HISS gives N_O near the a-HfO2/a-InGa3Zn2O8 interface (0.1 Å into the amorphous InGa3Zn2O8 from interface 1, at a site bonded to 2 Hf + 1 In, Fermi level at the VBM of amorphous InGa3Zn2O8, against N2 molecules and O2 molecules) (remark: one site in one model; includes a wider rearrangement of the stack; not converged with the cell's size; not checked against measurements) an E_form(q = +5) of -11.29 eV, an E_form(q = +4) of -8.97 eV, an E_form(q = +3) of -5.91 eV, an E_form(q = +2) of -2.43 eV and an E_form(q = -1) of 7.79 eV.
r²SCAN ΔSCF on r²SCAN+rVV10 geometries predicts that a surface Ti atom (bonded to 2 F and 4 O, and to O of the adsorbate; 1.4 Å below the adsorbate-free surface's top heavy atom) beside intact adsorbed iPrOH on F-covered anatase TiO2(101) surface with 5.2 nm⁻² terminal and 5.2 nm⁻² bridging F (areal coverage of 0.86 per square nanometer) (remark: its lab check passed, but had no case like this; less sure for a transition metal in a compound) has a Ti 2p3/2 initial-state shift vs. the substrate line of 0.43 eV.
r²SCAN-D4/SMD//B3LYP-D4 with no outer waters and a literature proton hydration energy predicts that the acid ionization [Mn(C3H2O4)(H2O)4](aq) ⇌ H⁺(aq) + [Mn(C3H2O4)(OH)(H2O)3]⁻(aq) (ligand, in any protonation state: malonate) (remark: the same calculation in ωB97M-V/SMD missed its lab check; the method's mean absolute error on like measurements is 4.0 log units) has an acidity constant pK_a at 25 °C of 14.3.
r²SCAN+rVV10 gives the reaction CBr4(g) → CBr3* + Br* (dissociative adsorption; CBr3 goes to the N atom and Br to the Al atom) at two bonded surface atoms (bare Al and bare N) on clean (11-20) surface of AlN (calculated in a cell of 1.07 square nanometers) a final-state C–N bond length (new bond) of 1.31 Å and a final-state Br–Al bond length (new bond) of 2.29 Å.
HSE06-D3(BJ)//r²SCAN+rVV10 gives the etch step (*CH2)SiF3 + HF(g) + NH3(g) → *CH3 + NH3(g) + SiF4(g) (HF breaking the last Si-C back bond, with NH3 as the proton's relay) on low-cristobalite SiO2(101) carrying 4.9 single silanol (≡Si–OH) sites per nm² (computational cell spanning 1.63 nm² in the surface plane) a theoretical gap between the highest occupied and lowest unoccupied levels of the thin slab before reaction, including surface states of 7.75 eV, a HOMO level of the slab before the etch step (E_vac = 0) of -9.19 eV, a vacuum-referenced lowest unoccupied eigenvalue of the slab prior to the step of -1.44 eV, a theoretical E_LUMO − E_HOMO of the reacted thin slab (surface states counted, any gas product removed) of 7.68 eV, a highest occupied energy level of the slab relative to vacuum after the reaction step and removal of any gaseous product of -9.02 eV and a vacuum-referenced energy of the slab's lowest unoccupied state after reaction and desorption of any volatile product of -1.34 eV.
DLPNO-CCSD(T)/CBS//B3LYP-D4 plus ωB97M-V/SMD solvation gives the aqueous reaction H3PO4 + Al(OH)2(NHAlF(OH)(H2O))(H2O) → P(O)(OH)2(OAlF(OH)(H2O)) + Al(OH)2(NH2)(H2O) (purely implicit solvation in pure water, undissociated molecules at 1 M) (remark: checked against only a few measurements) a ΔG_rxn at 25 °C of -74.2 kJ mol⁻¹.
harmonic transition-state theory on r²SCAN+rVV10//rev-vdW-DF2 predicts that CH3CH2I* dissociation to C2H5* + I* on C6H6/Mo(110) with 1.7 C6H6 species/nm² (1.75 nm² of surface per periodic cell) (remark: the same calculation in rev-vdW-DF2 missed its lab check on clean surfaces' barriers; further bonds break past the saddle) has a log10 k_fwd (s⁻¹) at 200 °C of 13.0, a log10 k_fwd (s⁻¹) at 300 °C of 13.1, a log10 k_fwd (s⁻¹) at 400 °C of 13.0 and a lg(k_rev/s⁻¹) at 300 °C, site-normalised, unit coverages of -6.3.
r²SCAN+rVV10 gives an isolated Mn adatom at the A step of stepped Au(111) (square microfacet) (remark: this method missed its lab check on barriers) an upper-terrace diffusion barrier (hopping) of 0.076 eV, a ledge diffusion barrier, hopping at the foot of the step of 0.504 eV, a downhill hopping barrier across the step, from the upper edge of 0.339 eV, an Ehrlich-Schwoebel (ES) barrier, hopping mechanism, as descent saddle minus terrace saddle of 0.256 eV, a step-descent barrier by exchange, from the upper step edge of 0.017 eV and a ΔEES for the exchange mechanism, ETS(descent) − ETS(terrace) of -0.065 eV.
DFT-HSE06 gives a Pt interstitial defect in α-GaN (charge +1, spin 1/2, about C1 symmetry, nucleus: N with 3 Ga at 1.90 to 2.10 Å and 1 Pt at 1.95 Å, 1.95 Å from the atom with the most spin) an isotropic hyperfine parameter A_iso of ¹⁴N of 13.3 MHz, a nitrogen-14 anisotropic hyperfine parameter (A∥ − a)/2 of 16.3 MHz, a CQ(¹⁴N) of -1.59 MHz, a quadrupole asymmetry parameter of 0.73, a spin density integrated over the atom's Voronoi cell of 0.318 electrons and a net s-electron spin within the atom's projector augmented-wave sphere of 0.009 electrons.
HISS predicts that C incorporated on the Si sublattice next to Ti incorporated on the Si sublattice in β-Si3N4 (total magnetization (μB): 0 for q = 0, 1 for q = -1, metastable minimum for q = 0) (remark: such barriers missed their lab check, and real ones can be far lower) has a Marcus barrier for electron capture in charge state 0 of 2.24 eV, a classical barrier to hole trapping by the defect in charge state -1, from configuration-coordinate curves of 2.14 eV and a Marcus activation energy for hole capture by the defect in charge state -1 of 1.87 eV.
r²SCAN on HSE06 geometries gives Sr incorporated on the Hf sublattice next to W incorporated on the Hf sublattice in HfZrO4 (space group Pc, no. 7) (polar orthorhombic phase, Hf and Zr in alternate (001) planes, charge -2, spin 1, about C1 symmetry, nucleus: O with 1 Zr at 1.97 Å, 1 W at 2.00 Å and 1 Sr at 2.26 Å, 2.0 Å from the atom with the most spin) an electric quadrupole interaction constant eQV_zz/h of O-17 of -2.69 MHz and a spin density integrated over the atom's Voronoi cell of 0.086 electrons.
RPBE//rev-vdW-DF2 predicts that the adsorbed-state dissociation Ti(CH3C(CH3)O)* → Ti* + CH3C(CH3)O* on Ti5Si3(0001) terminated by both Si and Ti has an activation barrier relative to the adsorbed reactant of 0.63 eV.
r²SCAN on r²SCAN+rVV10 geometries gives an O atom (in C5CrO5; bonded to C; O-C 1.14 Å; one of 2 alike) of the adsorbed product of the step Cr(CO)6 → Cr(CO)5* + CO on hydroxylated monoclinic HfO2 (-111) facet with 2.3 terminal OH and 2.3 μ-OH groups per nm² (areal coverage of 0.76 per square nanometer) (remark: the product may have lower forms) a Bader atomic charge q(O) in the electronic ground state of -1.14 e.
r²SCAN ΔSCF on r²SCAN+rVV10 geometries predicts that a C atom (bonded to H, 2 C and Ru, and to Pd of the surface) of intact adsorbed Ru(EtCp)2 on clean (111) surface of palladium (areal coverage of 0.95 per square nanometer) (remark: not checked against measurements; partly dissociated, with a bond stretched by over 18%) has a ΔEB(C 1s) after adding the work function Φ of the adsorbate-free surface, relative to C bound to H, 2 C and Ru in gaseous (EtCp)2Ru (1.43, 1.43 and 2.18 Å from its non-H neighbors) of -0.15 eV, an initial-state part of the C 1s shift (relative to C bonded to H, 2 C and Ru in gaseous Ru(EtCp)2, 1.43, 1.43 and 2.18 Å from its heavy neighbours, after adding the adsorbate-free surface's work function) of 2.29 eV and a final-state (screening) part of the C 1s shift (relative to C bonded to H, 2 C and Ru in gaseous Ru(EtCp)2, 1.43, 1.43 and 2.18 Å from its heavy neighbours, after adding the adsorbate-free surface's work function) of -2.44 eV.
PBE0-D3(BJ)//ωB97X-D3(BJ) predicts that the gas-phase dissociative ionization e⁻ + Ga(NH2)(NHtBu)2 → Ga(NH2)(NHtBu) + NHtBu⁺ (rearranged) + 2 e⁻ (remark: not checked against measurements) has a thermochemical threshold at 0 K of 8.34 eV.
LAK on r²SCAN geometries gives a Zn atom (bonded to 4 O; to 5 O without the defect; 3.84 Å from the defect) at an O vacancy (charge +2; the missing O was bonded to 2 In and 2 Zn; nearest metals Zn at 1.7 Å, In at 2.2 Å, In at 2.3 Å, Zn at 2.9 Å and Zn at 3.2 Å) in indium zinc oxide (amorphous, 1 In per 2 Zn) (remark: such values missed their lab check; a learned potential made the glass) a ⁶⁷Zn quadrupolar coupling constant C_Q of 26.0 MHz.
r²SCAN+rVV10//rev-vdW-DF2 predicts that dissociation of adsorbed MoOCl4 into MoCl4* and O* on Si-terminated Mo3Si(110) bearing 5.9 CH3 per nm² (1.35 nm² of surface per periodic cell) (remark: the same calculation in rev-vdW-DF2 missed its lab check on clean surfaces' barriers; the layer rearranges into a higher form than its reference, and a lower one may exist) has an activation barrier relative to the adsorbed reactant of 0.56 eV, a transition-state level on the energy profile, with the gas-phase reactant as zero of -2.18 eV and a transition-state energy relative to that on the clean surface, both referenced to the gas phase of 1.05 eV.
r²SCAN+rVV10 predicts that tetragonal SrTiO3(001) (TiO2 termination), clean at the outset, carrying 9.9 adsorbed HCl per nm² (simulation cell with a 1.21 nm² cross-section parallel to the surface) (remark: a rebuilt layer, which a real surface needn't reach) has a mean Bader charge of added H bonded to 1 O of 0.60 e and an average H–O distance for added H with 1 bonded O neighbours of 0.971 Å.
DD-PBE0 on HSE06 geometries predicts that Pt incorporated on the Mg sublattice in periclase (MgO) (charge -1, spin 1/2, about D4h symmetry, nucleus: Mg with 6 O at 1.89 to 2.14 Å, 4.34 Å from the atom with the most spin, mean of 2 alike) has a magnesium-25 quadrupole coupling constant eQV_zz/h of -15.3 MHz and a spin density integrated over the atom's Voronoi cell of -0.001 electrons.
HISS predicts that an N vacancy near the interface of SiO2 on Si3N4 (model 2) (depth 2.2 Å in a-Si3N4 from interface 2, site with 3 Si bonds, Fermi level at the a-Si3N4 valence-band maximum, referenced to N2 molecules) (remark: one site in one model; the defect moves or rebonds away from this site; not checked against measurements) has an E_form(q = -3) of 17.13 eV.
r²SCAN+rVV10 predicts that atomic fluorine (one atom) on freestanding 1L 1H-WSe2 with one vacancy in the top Se sublayer (remark: bonds of the sheet break open; the atom probably desorbs more easily than it passes) has a zero-point correction to the barrier to pass through the sheet from where it lands (from above) of -0.01 eV.
RPBE//rev-vdW-DF2 gives the surface step Ru(acac)3* → Ru(CH3C(O)CHC(CH2)O)(acac)2* + H* on a slab of Ru(10-15) carrying 5.9 preadsorbed Si atoms per nm² (1.69 nm² cell, acac: acetylacetonate) (remark: the reactant is unbound in this method, so this means little) an activation barrier relative to the adsorbed reactant of 0.20 eV.
DFT-r2SCAN gives an O atom (bonded to 4 Zn; 3.12 Å from the defect) at interstitial H (charge +1; as a hydroxyl; nearest metals Zn at 2.3 Å, Zn at 2.3 Å, Ga at 2.4 Å, Zn at 2.5 Å and Ga at 3.0 Å) in gallium zinc oxide (amorphous, 1 Ga per 1 Zn) (remark: not checked against measurements; a learned potential made the glass; without the cell's charged background, about 0.2 eV higher per unit of positive charge; with the core hole its sign may differ) an initial-state O 1s core-level shift (CLS) from the mean O binding energy in the defect-free film of 0.34 eV and an O 1s BE shift (initial state only, same atom, defective minus pristine) of 0.20 eV.
r²SCAN ΔSCF on r²SCAN+rVV10 geometries predicts that a Ti atom (bonded to 4 I, and to 3 O of the surface) of intact adsorbed TiI4 on bare, unpassivated (0001) surface of the α polymorph of Al2O3 (areal coverage of 0.73 per square nanometer) (remark: not checked against measurements; partly dissociated, with a bond stretched by over 18%; at best metastable, as a reacted form is lower; less sure for a transition metal in a compound) has an initial-state part of the Ti 2p3/2 shift (relative to Ti bonded to 4 I in gaseous titanium tetraiodide) of 0.59 eV.